Computed values

* β-Ga2O3 in No. 12, nearest-neighbor F_{O}–F_{O} pair: PBE0 (remark: at or just beyond a band edge in HSE06) transition level above valence band (+2/0) 4.67 eV, transition level below conduction band (+2/0) 0.23 eV
* V3AlO9 in No. 15, vanadium-on-Al antisite: HSE06 transition level above valence band (+2/+1) 1.15 eV, transition level below conduction band (+2/+1) 2.75 eV, transition level above valence band (+1/0) 2.38 eV, transition level below conduction band (+1/0) 1.51 eV